Simulation summary

Q: What does r2SCAN + T-matrix and Boltzmann transport give for the P_{O} defect in bixbyite diindium trioxide (space group #206) (q = +3, P relaxed off-site to a vacancy–interstitial-like geometry, no electron–phonon scattering, defect density 1e20 cm⁻³) (remark: this method missed its lab check on dopants that give free carriers; the defect's scattering is probably a little low)?
A: The lattice thermal conductivity at 300 K with a boundary scattering length of 20 nm is 2.73 W/m-K, the lattice thermal conductivity at 300 K with a boundary scattering length of 100 nm is 3.74 W/m-K and the lattice thermal conductivity at 300 K with a boundary scattering length of 1000 nm is 5.66 W/m-K.

Q: What does r2SCAN + T-matrix and Boltzmann transport give for W on C's site in C (space group Fd-3m) (charge +2, W relaxed off the site, no free-carrier scattering) (remark: this method missed its lab check on dopants that give free carriers)?
A: The lattice thermal conductivity (LTC) with 1 × 10^17 defects/cm^3 at T = 300 K is 2290 W/m-K, the lattice thermal conductivity at 300 K for a defect concentration of 1 × 10¹⁸ cm⁻³ is 2040 W/m-K, the lattice thermal conductivity κ_l (300 K, 1e19 defects/cm³) is 1180 W/m-K and the k_ph (300 K, defect conc. 1e20 cm⁻³) is 317 W/m-K.

Q: What does HSE06 (partly with r2SCAN force constants) + T-matrix and Boltzmann transport give for the As_{Zn} defect in sphalerite zinc monoselenide (charge state +1, free-carrier scattering neglected, defect concentration 1 × 10²⁰ cm⁻³) (remark: the same calculation in r2SCAN missed its lab check on dopants that give free carriers; the defect's scattering is probably a little low; from a small supercell, whose images affect the defect strongly)?
A: The phonon thermal conductivity at 300 K with defect-induced force-constant changes but no mass difference is 9.95 W/m-K.

Q: What does HSE06 (partly with r2SCAN force constants) + T-matrix and Boltzmann transport give for the Cl_{C} defect in 3C-carborundum (space group #216) (charge state +2, 1 unpaired electron, free-carrier scattering neglected) (remark: the same calculation in r2SCAN missed its lab check on dopants that give free carriers; the defect's scattering is probably a little low; leaves out scattering by the defect's spin or reorientation; may not be converged in the phonon mesh; from a small supercell, whose images affect the defect strongly)?
A: The lattice thermal conductivity (LTC) with 1 × 10^17 defects/cm^3 at T = 300 K is 539 W/m-K, the lattice thermal conductivity at 300 K for a defect concentration of 1 × 10¹⁸ cm⁻³ is 524 W/m-K, the lattice thermal conductivity κ_l (300 K, 1e19 defects/cm³) is 432 W/m-K, the k_ph (300 K, defect conc. 1e20 cm⁻³) is 252 W/m-K and the lattice part of the thermal conductivity at 300 K with 1 × 10²¹ defects per cm³ is 117 W/m-K.

Q: What does HSE06 (partly with r2SCAN force constants) + T-matrix and Boltzmann transport give for interstitial Fe in wurtzite ZnO (space group P63mc) (charge +3, 5 unpaired electrons, no free-carrier scattering, 1e20 defects/cm³, averaged over directions) (remark: the same calculation in r2SCAN missed its lab check on dopants that give free carriers; the defect's scattering is probably a little low; leaves out scattering by the defect's spin or reorientation)?
A: The κ_L (300 K, massless defect, IFC perturbation only) is 22.2 W/m-K.

Q: What does r2SCAN + T-matrix and Boltzmann transport give for the C_{i} defect in m-hafnium(IV) oxide (defect charge q = 0, n_def = 1 × 10^20 cm^-3, orientation-averaged) (remark: this method missed its lab check; the host's anharmonic force constants fit less well than usual; its structure depends on the supercell's size)?
A: The lattice thermal conductivity at 300 K with a boundary scattering length of 20 nm is 4.80 W/m-K, the lattice thermal conductivity at 300 K with a boundary scattering length of 100 nm is 7.30 W/m-K and the lattice thermal conductivity at 300 K with a boundary scattering length of 1000 nm is 10.1 W/m-K.

Task: estimate the PBEsol (partly with r2SCAN force constants) + T-matrix and Boltzmann transport result for the C_{i} defect in monoclinic gallium sesquioxide (direction-averaged, defect charge +4, carrier-phonon scattering not included) (remark: the same calculation in r2SCAN missed its lab check on dopants that give free carriers; the defect's scattering is probably a little low; rough, as a distortion around the defect is nearly unstable).
Answer: lattice thermal conductivity (LTC) with 1 × 10^17 defects/cm^3 at T = 300 K 16.9 W/m-K, lattice thermal conductivity at 300 K for a defect concentration of 1 × 10¹⁸ cm⁻³ 16.7 W/m-K, lattice thermal conductivity κ_l (300 K, 1e19 defects/cm³) 14.8 W/m-K, k_ph (300 K, defect conc. 1e20 cm⁻³) 8.74 W/m-K and lattice part of the thermal conductivity at 300 K with 1 × 10²¹ defects per cm³ 3.32 W/m-K

Task: estimate the HSE06 (partly with r2SCAN force constants) + T-matrix and Boltzmann transport result for interstitial Pt in wurtzite AlN (space group P63mc) (neutral, 1e20 defects/cm³) (remark: the same calculation in r2SCAN missed its lab check).
Answer: in-plane (⊥ c) lattice thermal conductivity at 300 K 74.4 W/m-K and lattice thermal conductivity along the c axis at 300 K 82.1 W/m-K

Q: What does HSE06 (partly with r2SCAN force constants) + T-matrix and Boltzmann transport give for the H_{i} defect in rutile germanium(IV) oxide (charge state +1, free-carrier scattering neglected, defect concentration 1 × 10²⁰ cm⁻³) (remark: the same calculation in r2SCAN missed its lab check on dopants that give free carriers; the defect's scattering is probably a little low)?
A: The in-plane (⊥ c) lattice thermal conductivity at 300 K is 40.1 W/m-K and the lattice thermal conductivity along the c axis at 300 K is 65.0 W/m-K.

Q: What does HSE06 (partly with r2SCAN force constants) + T-matrix and Boltzmann transport give for Se on N's site in beta-Si3N4 (space group P63/m) (2c (on the threefold axis) N site, charge -1, no free-carrier scattering, 1e20 defects/cm³, averaged over directions) (remark: the same calculation in r2SCAN missed its lab check on dopants that give free carriers; the defect's scattering is probably a little low; may not be converged in the phonon mesh; this method makes the pure crystal's conductivity far too high)?
A: The phonon thermal conductivity at 300 K with defect-induced force-constant changes but no mass difference is 107 W/m-K.

Task: estimate the r2SCAN + T-matrix and Boltzmann transport result for the Nb_{In} defect in IGZO (ZnInGaO4) (space group #160) (ordered model, q = +2, n_def = 1×10²⁰ cm⁻³, without phonon-carrier scattering) (remark: this method missed its lab check on dopants that give free carriers; the defect's scattering is probably a little low; the change in the bonds probably reaches beyond the atoms calculated; the real, disordered material conducts heat much less well).
Answer: lattice thermal conductivity along the c axis at 300 K 14.9 W/m-K

Q: What does HSE06 (partly with r2SCAN force constants) + T-matrix and Boltzmann transport give for the Zr_{In} defect in wurtzite indium mononitride (q = +1, defect density 1×10²⁰ cm⁻³, without phonon-carrier scattering, orientational average) (remark: the same calculation in r2SCAN missed its lab check on dopants that give free carriers)?
A: The phonon thermal conductivity at 300 K with the defect's mass mismatch but unchanged force constants is 116 W/m-K.

Q: What does r2SCAN + T-matrix and Boltzmann transport give for interstitial Si in α-Al2O3 (space group R-3c) (charge +2, no free-carrier scattering, 1e20 defects/cm³, averaged over directions) (remark: this method missed its lab check on dopants that give free carriers; the defect's scattering is probably a little low)?
A: The lattice thermal conductivity at 300 K with a boundary scattering length of 20 nm is 9.36 W/m-K, the lattice thermal conductivity at 300 K with a boundary scattering length of 100 nm is 14.0 W/m-K and the lattice thermal conductivity at 300 K with a boundary scattering length of 1000 nm is 20.6 W/m-K.

Q: What does r2SCAN + T-matrix and Boltzmann transport give for the Zn_{i} defect in boron nitride (BN) (space group #216) (uncharged) (remark: this method missed its lab check; rough, as it's largely extrapolated to long waves)?
A: The lattice part of the thermal conductivity at 300 K with 1 × 10²¹ defects per cm³ is 60.4 W/m-K.

Task: estimate the r2SCAN + T-matrix and Boltzmann transport result for the Ti_{i} defect in cubic boron monoarsenide (defect charge +1, spin moment 3 μ_B, concentration 1·10²⁰ cm⁻³, neglecting scattering by free electrons and holes) (remark: this method missed its lab check on dopants that give free carriers; leaves out scattering by the defect's spin or reorientation).
Answer: κ_L (300 K, massless defect, IFC perturbation only) 133 W/m-K

Q: What does r2SCAN + T-matrix and Boltzmann transport give for F on P's site in zinc-blende BP (space group F-43m) (charge -1, 1 unpaired electron, F relaxed off the site, no free-carrier scattering) (remark: this method missed its lab check on dopants that give free carriers; leaves out scattering by the defect's spin or reorientation)?
A: The lattice thermal conductivity (LTC) with 1 × 10^17 defects/cm^3 at T = 300 K is 469 W/m-K, the lattice thermal conductivity at 300 K for a defect concentration of 1 × 10¹⁸ cm⁻³ is 445 W/m-K, the lattice thermal conductivity κ_l (300 K, 1e19 defects/cm³) is 335 W/m-K, the k_ph (300 K, defect conc. 1e20 cm⁻³) is 153 W/m-K and the lattice part of the thermal conductivity at 300 K with 1 × 10²¹ defects per cm³ is 52.0 W/m-K.